First-principles data

With hybrid DFT (HSE06), we obtain for Co6HfTaTiSi6 (Fmm2) (at 15 GPa) a theoretical band gap of 0.00 eV.
Calculations on FeIr3 (Pm-3m) (+0.8% uniaxial strain along [001]) with DFT (r2SCAN) yield an average DOS within approximately ±0.4 eV of the Fermi level of 0.938 states/eV per atom, a largest atomic spin magnetic moment of 3.194 μ_B, a strain energy per atom of 0.745 meV per atom and a uniaxial normal stress (compression negative) of 2.213 GPa.
Calculations on gamma-Cu3Sn (at 16 GPa) with DFT-PBEsol yield an average DOS within approximately ±0.2 eV of the Fermi level of 0.193 states/eV per atom and an avg. Fermi velocity v_F of 13.06 10⁵ m/s.
Calculations on tin bismuth selenide (SnBiSe3) (R-3) (-1.6% biaxial strain in the (0001) plane) with rev-vdW-DF2 yield a V/N of 28.9 Å³ per atom.
Calculations on intermetallic Ta6W (C2/m) (+3% biaxial strain in the (010) plane) with SevenNet-l3i5 (machine-learned potential) yield a V/N of 18.3 Å³ per atom.
With WC, we obtain for iron gallium germanide (Fe6GaGe) (P-6m2) a V/N of 11.6 Å³ per atom.
With DFT (r2SCAN), we obtain for beryllium mercury sulfide (BeHg3S4) (R3m) an E_form of -0.34 eV/atom.
Calculations on ScSiO (R-3m) with DFT (r2SCAN) yield a m_h* (harmonic average over directions) of 0.864 mₑ.
With DFT-PBEsol, we obtain for intermetallic Sr2In6Ga (P-3m1) (remark: doubtful) an average DOS within approximately ±0.2 eV of the Fermi level of 0.399 states/eV per atom.
With DFT (r2SCAN), we obtain for PbSi4O9 (P-6c2) a compression modulus of 151 GPa.
With r²SCAN+SOC, we obtain for lithium yttrium arsenide (Li3YAs2) (P-3m1) an E_form of -1.17 eV/atom.
With MACE-MPA-0 (machine-learned potential), we obtain for manganese palladium gold antimonide (Mn2PdAuSb2) (P-4m2) a lowest optical-branch frequency at the BZ center (negative for an imaginary mode) of 58.54 cm⁻¹.